gaseous SbFCl (name: chlorofluoroantimony) was studied in binary-encounter-Bethe (BEB) theory on Hartree-Fock orbitals with an ωB97M-V threshold (remark: this method missed its lab check), where its peak total electron-impact ionization cross section equals 7.90 Å².

Within binary-encounter-Bethe (BEB) theory on G0W0 levels//ωB97X-D3(BJ), gaseous AlMe2(SiMe3) (name: dimethyl(trimethylsilyl)aluminium) (remark: this method missed its lab check) is found to have a peak total electron-impact ionization cross section of 23.8 Å².

Within binary-encounter-Bethe (BEB) theory on G0W0 levels//ωB97X-D3(BJ), gaseous Cr(acac)3 (name: tris(acetylacetonato)chromium) (remark: not checked against measurements) is found to have a peak total electron-impact ionization cross section of 53.0 Å² and an electron energy at the peak of the ionization cross section of 80 eV.

gaseous InEt2(hmds) (name: (bis(trimethylsilyl)amido)diethylindium (INCA-1)) was studied in binary-encounter-Bethe (BEB) theory on Hartree-Fock orbitals with an ωB97M-V threshold (remark: this method missed its lab check), where its peak total electron-impact ionization cross section equals 40.3 Å².

Within binary-encounter-Bethe (BEB) theory on G0W0 levels//ωB97X-D3(BJ), gaseous AlPhCl2 (name: dichloro(phenyl)aluminium) (remark: this method missed its lab check) is found to have a peak total electron-impact ionization cross section of 23.2 Å².

gaseous SnH2(iPr) (name: dihydrido(isopropyl)tin) was studied in binary-encounter-Bethe (BEB) theory on G0W0 levels//ωB97X-D3(BJ) (remark: this method missed its lab check), where its peak total electron-impact ionization cross section equals 14.4 Å².

gaseous SiH2 (name: silylene) was studied in binary-encounter-Bethe (BEB) theory on G0W0 levels//ωB97X-D3(BJ) (remark: this method missed its lab check), where its peak total electron-impact ionization cross section equals 5.01 Å².

Within binary-encounter-Bethe (BEB) theory on G0W0 levels//ωB97X-D3(BJ), gaseous Ti(SMe)4 (name: tetrakis(methanethiolato)titanium) (remark: not checked against measurements) is found to have a peak total electron-impact ionization cross section of 33.6 Å² and an electron energy at the peak of the ionization cross section of 64 eV.

Within binary-encounter-Bethe (BEB) theory on G0W0 levels//ωB97X-D3(BJ), gaseous TaBr2 (name: tantalum dibromide) (remark: not checked against measurements; a ground state's spin is unsure) is found to have a peak total electron-impact ionization cross section of 14.4 Å² and an electron energy at the peak of the ionization cross section of 59 eV.

Within binary-encounter-Bethe (BEB) theory on Hartree-Fock orbitals with an ωB97M-V threshold, gaseous As(NH2) (name: amidoarsenic) (remark: this method missed its lab check; a ground state's spin is unsure) is found to have a peak total electron-impact ionization cross section of 6.69 Å².

Within binary-encounter-Bethe (BEB) theory on G0W0 levels//ωB97X-D3(BJ), gaseous GeH3(hmds) (name: (bis(trimethylsilyl)amino)germane) (remark: this method missed its lab check) is found to have a peak total electron-impact ionization cross section of 33.1 Å².

gaseous SiMe2(SiMe3) (name: dimethyl(trimethylsilyl)silicon) was studied in binary-encounter-Bethe (BEB) theory on G0W0 levels//ωB97X-D3(BJ) (remark: this method missed its lab check), where its peak total electron-impact ionization cross section equals 24.2 Å².